{"compound": "SrY4Rh5", "space_group": "P4/mmm", "system": "(110) surface, t_film = 7.2 Å", "method": "DFT-r2SCAN", "γ_surf [J/m²]": 1.31}
{"compound": "Ni2CuSn4", "space_group": "R-3m", "system": "(10-11) surface, 10.7 Å film", "method": "DFT-PBEsol", "γ_surf [J/m²]": 0.95}
{"compound": "Ag3Ga2", "space_group": "R-3", "system": "(10-11) surface, t_film = 12.0 Å", "method": "MS-PBEl", "remark": "doubtful: it includes the strain energy of another functional's geometry", "γ_surf [J/m²]": 0.48}
{"compound": "hexagonal gadolinium oxide", "space_group": "P-3m1", "system": "(11-20) surface, t_film = 5.6 Å", "method": "rigid-ion Morse (force field)", "γ_surf [J/m²]": 1.34}
{"compound": "IrPt", "space_group": "I41/amd", "system": "(001) surface, t_film = 3.9 Å", "method": "DFT-PBEsol", "γ_surf [J/m²]": 2.71}
{"compound": "GeTe (germanium telluride)", "space_group": "P4/m", "system": "(110) surface, t_film = 13.8 Å", "method": "AM05", "γ_surf [J/m²]": 0.19}
{"compound": "Nb4GaC2P", "space_group": "P-6m2", "system": "(11-20) surface, t_film = 8.0 Å", "method": "optB88-vdW", "remark": "doubtful: it includes the strain energy of another functional's geometry", "γ_surf [J/m²]": 2.68}
{"compound": "La3GeS2", "space_group": "P-3m1", "system": "(11-20) surface, 4.2 Å film", "method": "DFT-r2SCAN", "γ_surf [J/m²]": 1.01}
{"compound": "YRhAu2", "space_group": "I4/mmm", "system": "(100) surface, t_film = 4.0 Å", "method": "PET-OMat-S (machine-learned potential)", "γ_surf [J/m²]": 1.24}
{"compound": "RhPdAs", "space_group": "P4/nmm", "system": "(100) surface, t_film = 9.6 Å", "method": "HISS", "remark": "doubtful: it includes the strain energy of another functional's geometry", "γ_surf [J/m²]": 1.47}
{"compound": "Cu2Zn3", "space_group": "Fdd2", "system": "(100) surface, t_film = 6.5 Å", "method": "HSEsol", "remark": "doubtful: it includes the strain energy of another functional's geometry", "γ_surf [J/m²]": 1.15}
{"compound": "VCoNi2Si5", "space_group": "Imm2", "system": "(010) surface, t_film = 3.8 Å", "method": "DFT-HSE06", "remark": "doubtful: it includes the strain energy of another functional's geometry", "γ_surf [J/m²]": 1.78}
{"compound": "Co4NiCu2", "space_group": "R3m", "system": "(11-20) surface, t_film = 6.1 Å", "method": "WC", "remark": "doubtful: it includes the strain energy of another functional's geometry", "γ_surf [J/m²]": 2.83}
{"compound": "HfFe4Ge6", "space_group": "I-42m", "system": "(001) surface, t_film = 4.3 Å", "method": "PBEsol+SOC", "remark": "doubtful: it includes the strain energy of another functional's geometry", "γ_surf [J/m²]": 1.85}
{"compound": "Y2Sc2AlN5", "space_group": "C2/m", "system": "(100) surface, t_film = 18.8 Å", "method": "DFT-PBEsol", "γ_surf [J/m²]": 2.93}
{"compound": "Au3Ag2", "space_group": "P4/m", "system": "(110) surface, t_film = 13.5 Å", "method": "DFT-PBEsol", "γ_surf [J/m²]": 1.30}
{"compound": "WRhPt", "space_group": "I4mm", "system": "(110) surface, t_film = 9.7 Å", "method": "vdW-DF2", "remark": "doubtful: it includes the strain energy of another functional's geometry", "γ_surf [J/m²]": 1.92}
{"compound": "Hf6SnC", "space_group": "R-3", "system": "(11-20) surface, 8.5 Å film", "method": "PET-OMAD-S (machine-learned potential)", "γ_surf [J/m²]": 1.77}
{"compound": "ordered Mg0.2Zn0.8Rh", "space_group": "P4/mmm", "system": "(110) surface, t_film = 8.5 Å", "method": "DFT-PBEsol", "γ_surf [J/m²]": 1.89}
{"compound": "YSc2N3", "space_group": "P4/nmm", "system": "(100) surface, t_film = 9.8 Å", "method": "DFT-r2SCAN", "γ_surf [J/m²]": 2.44}
{"compound": "ScSeS", "space_group": "C2/m", "system": "(110) surface, t_film = 14.5 Å", "method": "r2SCAN+SOC", "remark": "doubtful: it includes the strain energy of another functional's geometry", "γ_surf [J/m²]": 0.82}
{"compound": "Mg5SSe4", "space_group": "Immm", "system": "(010) surface, 8.1 Å film", "method": "rVV10", "remark": "doubtful: it includes the strain energy of another functional's geometry", "γ_surf [J/m²]": 0.50}
{"compound": "LiAs", "space_group": "P21/c", "system": "(010) surface, 10.5 Å film", "method": "DFT-PBEsol", "γ_surf [J/m²]": 0.69}
{"compound": "VWGe4", "space_group": "P4/mmm", "system": "(101) surface, 9.1 Å film", "method": "DFT-HSE06", "remark": "doubtful: it includes the strain energy of another functional's geometry", "γ_surf [J/m²]": 1.82}
{"compound": "NbIrCuAl", "space_group": "F-43m", "system": "(110) surface, t_film = 8.7 Å", "method": "LAK", "remark": "doubtful: it includes the strain energy of another functional's geometry", "γ_surf [J/m²]": 1.87}
{"compound": "PtSnS", "space_group": "Pca21", "system": "(100) surface, t_film = 12.2 Å", "method": "MS0", "remark": "doubtful: it includes the strain energy of another functional's geometry", "γ_surf [J/m²]": 1.14}
{"compound": "Ta6Nb5", "space_group": "C2/m", "system": "(100) surface, t_film = 17.6 Å", "method": "DFT-HSE06", "remark": "doubtful: it includes the strain energy of another functional's geometry", "γ_surf [J/m²]": 2.66}
{"compound": "wolframite-type iron tungstate", "system": "(001) surface, t_film = 9.8 Å", "method": "DFT-PBEsol", "γ_surf [J/m²]": 1.00}
{"compound": "Pt2Pd3Zn2", "space_group": "C2/m", "system": "(100) surface, t_film = 4.4 Å", "method": "DFT-PBEsol", "γ_surf [J/m²]": 1.98}
{"compound": "ordered Ga0.75Al0.25P0.25Sb0.75", "space_group": "P3m1", "system": "(11-20) surface, t_film = 10.5 Å", "method": "SevenNet-l3i5 (machine-learned potential)", "γ_surf [J/m²]": 0.40}
{"compound": "PtCu2", "space_group": "I41/amd", "system": "(001) surface, 5.6 Å film", "method": "DFT-PBEsol", "γ_surf [J/m²]": 2.06}
{"compound": "PdAgS4", "space_group": "P2/c", "system": "(010) surface, t_film = 3.9 Å", "method": "vdW-DF-cx", "remark": "doubtful: it includes the strain energy of another functional's geometry", "γ_surf [J/m²]": 0.42}